First-principles data

neutral complex [Zn(C3H5NO2S)(H2O)2] in water, distorted trigonal bipyramidal, singlet, ligand bound by 1 amine N, 1 carboxyl O and 1 thiol S; ligand, in any protonation state: L-cysteinate
functional: B3LYP-D4/C-PCM with no outer waters
O-H bond distance (most positive H): 0.971 Å
zero-point vibrational energy (ZPVE): 361.5 kJ/mol
coordination number of the Zn center: 5

adsorbed O2 on Rh(111)
functional: detailed balance with unit sticking on rev-vdW-DF2
remark: this method missed its lab check on binding energies; some starts fell apart, so it may be short-lived
log₁₀ of the desorption rate coefficient in s⁻¹ at 200 °C: -1.0
log₁₀ of the desorption rate coefficient in s⁻¹ at 300 °C: 2.1
log₁₀ of the desorption rate coefficient in s⁻¹ at 400 °C: 4.2

gas-phase reaction Ti(NCO)(OMe)3 → Ti(OMe)3 + NCO
functional: CCSD(T)//PBE0-D3(BJ)
remark: not checked against measurements
enthalpy of bond dissociation at 298 K: 430.4 kJ/mol

β-Si3N4 (space group P63/m), interstitial N, net spin 1 μB at charge -2 and 0 μB at charge -3, in a metastable form at charge -3
functional: HSE06
remark: one charge is never the lowest (negative U)
mass-weighted displacement ΔQ between charge states -2 and -3: 1.58 amu^½ Å
largest single-atom relaxation between charge states -2 and -3: 0.23 Å

Au adatom on the Al/Au-terminated (10-1) surface of P21/m AuAl, ideally cut from the bulk at the most stable terminating plane, unit-cell β of 92°
functional: PBEsol
remark: the same calculation in r2SCAN missed its lab check on pure metals' adatoms; may depend on the cell's size; this ideal face wouldn't be stable in equilibrium
activation energy for migration along [010]: 0.24 eV
transition-state energy above the lowest-lying metastable state on the migration path along [010]: 0.08 eV

am-SiO2 with a surface OH concentration of 4.1 per nm², C atom (in a molecule with no bond to the surface; bonded to 3 H and C) of intact adsorbed EtCOOH, θ = 0.69 nm⁻²
functional: r²SCAN ΔSCF on r²SCAN+rVV10 geometries
remark: its lab check passed, but had no case like this; one small patch, and a learned potential made the glass; the surface is metastable, as it has a lower form
carbon 1s ionisation energy referred to the adsorbate-free surface's vacuum level after calibration against a single measured line: 289.97 eV

reaction of HF with Si(OH)3(CH2Cl) in water to give CH3Cl and SiF(OH)3, non-ionized species at 1 mol·L⁻¹ in pure water, solvent not modeled explicitly
functional: ωB97M-V/C-PCM//B3LYP-D4
remark: checked against only a few measurements
Gibbs free energy change for the reaction at 25 °C: -150.0 kJ/mol

a Ga vacancy with added 3 H near the interface of amorphous SiO2 on amorphous InGaZnO4 (model 2), 2.4 Å into the amorphous InGaZnO4 from interface 1
functional: HSE06
remark: one site in one model; this method missed its lab check
isotropic 17O hyperfine splitting constant of the atom bearing the most spin density, in the +4 charge state: -42.5 MHz

gas-phase ion-pair formation e⁻ + BCl(OiPr) → BCl⁻ + OiPr⁺ (rearranged) + e⁻
functional: B2GP-PLYP-D3(BJ)//ωB97X-D3(BJ)
remark: not checked against measurements
thermochemical threshold E_th(0 K): 10.01 eV

Ni (space group Fm-3m), Ge on Ni's site
functional: PBEsol
on-site magnetic moment of the solute: 0.0 Bohr magnetons
change in total magnetic moment due to the defect: -2.8 Bohr magnetons

Sr4Ti3O10:Al,Nb (RP structure, 1 Al_Ti and 1 Nb_Ti per 2 f.u.), lowest arrangement found, stress-free, space group Cmmm
functional: PBEsol
remark: not checked against measurements; its symmetry isn't settled
calculated bandgap energy: 1.9 eV

h-BN (space group P63/mmc), Pd on B's site
functional: DD-RSH-CAM
highest stable charge q: 1 e
lowest stable charge state: -3 e

Se interstitial inside the layer of free-standing monolayer 2H-WSe2
functional: HSE06
remark: the same atoms are lower as another defect; such sites, shapes and spins missed their lab check
net spin polarization N_↑ − N_↓ in the +2 charge state: 0.0 Bohr magnetons
net spin polarization N_↑ − N_↓ in the +1 charge state: 1 Bohr magnetons
net spin polarization N_↑ − N_↓ in the 0 charge state: 2 Bohr magnetons

the aqueous cleavage of the Ge-Ge bond of GeH(OH)2-GeH3 (a cluster model of germanium) by F⁻, 3 further explicit waters, etchant at 1 mol/L, associative path
functional: r²SCAN-D4/SMD//B3LYP-D4
remark: this method missed its lab check; ωB97M-V's barriers for Ge and SiGe are far above those from measured etch rates
free energy of activation ΔG_act (25 °C, max. rise from reactants or any prior minimum): 106.8 kJ/mol
log10 of the Eyring rate constant per bond (s⁻¹) at 25 °C and 1 M etchant: -5.9

reaction Ru(CH2CHCHCH2)(PhEt)* → Ru(cyclo[C(CHCH3)CHCHCHCHCH])(CH2CHCHCH2)* + H* on Ru(10-11), PhEt: ethylbenzene
functional: RPBE//rev-vdW-DF2
remark: the barrier may be far too high, as the path may not begin at the reactant's lowest pose
barrier height from the adsorbed reactant to the transition state: 0.96 eV
transition-state energy referenced to the vapor-phase reactant: -1.00 eV

amorphous In-Ga-Zn-O (In:Ga:Zn = 2:2:1), In atom (bonded to 6 O; to 5 O without the defect; 2.90 Å from the defect) at interstitial H (charge -1; as a hydroxyl; nearest metals Zn at 2.4 Å, Zn at 2.5 Å, In at 2.8 Å, In at 2.9 Å and In at 2.9 Å)
functional: HSE06 on r²SCAN geometries
remark: such values missed their lab check, which had only other elements; a learned potential made the glass; metals trap two of the electrons, and in HSE06 such forms are almost never as stable as charge +1; includes a lasting rearrangement of the glass
C_Q (e²qQ/h) of ¹¹⁵In: -200 MHz